Simulation summary

Ga2CS (I-42d) | LDA | cell volume per atom 15.7 Å^3/atom
C2H6Hg (P21/c) | rVV10 | cell volume per atom 10.6 Å^3/atom
Ag8Li (P-3m1), -2.25% uniaxial strain along [0001] | GGA-PBEsol | cell volume per atom 16.3 Å^3/atom
NaLiCoS2 (Cm) | PET-OMat-S (machine-learned potential) | cell volume per atom 17.8 Å^3/atom
Ga7AlN4P4 (P3m1) | r²SCAN | cell volume per atom 15.6 Å^3/atom
Ba3Mg2Cu2Bi4 (P-3m1), -1% biaxial strain in the (0001) plane | GGA-PBEsol | cell volume per atom 30.8 Å^3/atom
Ge3Sn2SeTe4 (Imm2), +3% biaxial strain in the (001) plane | SevenNet-l3i5 (machine-learned potential) | cell volume per atom 30.4 Å^3/atom
SrMg2P2O8 (R-3) | HSE | cell volume per atom 11.4 Å^3/atom
Rh2Zn3Pt3 (C222) | r²SCAN | cell volume per atom 14.2 Å^3/atom
W2MoS5Te (P3m1) | rVV10 | cell volume per atom 19.7 Å^3/atom
Hg3MgSTe3 (R3m) | SG4 | cell volume per atom 31.9 Å^3/atom
MoAg4 (I4/m) | GGA-PBEsol | cell volume per atom 16.5 Å^3/atom
Tl2GeSe3 (P-1), +1.5% biaxial strain in the (001) plane | r²SCAN | cell volume per atom 31.1 Å^3/atom
Ca2MgAg4In3 (P-4m2) | LDA | cell volume per atom 22.2 Å^3/atom
KLuO2 (R-3m) | MS-PBEl | cell volume per atom 15.7 Å^3/atom
Pb2RuTaO6 (P4/mmm) | TM | cell volume per atom 13.0 Å^3/atom